First-principles data

formula	space group	system	functional	remark	result
Ti4C3N	Pm-3m	neutral C interstitial (C_i), supercell of 32 atoms	r2SCAN	-	DOS near EF (about ±0.4 eV) 0.248 states/eV per atom
ZrTi3S2O6	C2/m	-	PBE	-	formation energy -2.46 eV per atom
HfGe2Si3N8	Cm	-	PET-OMat-S (machine-learned potential)	doubtful: the cell and its end members may not have kept one structure	Ge3Si3N8–Hf3Si3N8 mixing energy (Imm2 endmembers as reference) 70.87 meV atom⁻¹
Sc3InN4	C2/m	neutral N-site vacancy (VN) (next to 6 Sc), 32-atom cell, chemical potentials of the pure elements	r2SCAN+D3(BJ)-ATM	doubtful: it includes the strain energy of another functional's geometry	defect formation enthalpy ΔHf 4.49 eV